Simulation summary

We ran RPBE ΔSCF on r2SCAN+rVV10 geometries on a surface Co atom (bonded to 9 Co, and to Cl of the adsorbate; 0.1 Å above the adsorbate-free surface's top heavy atom; one of 3 alike) beside reacted HCl (split into Cl (on Co) and H (on Co)) on uncovered (0001) face of cobalt (surface coverage 1.19 nm⁻²) (remark: other products may be lower; about the mean of a spin-split line) and found that its core-level Co 2p3/2 binding-energy shift (relative to the substrate's own line) is -0.19 eV.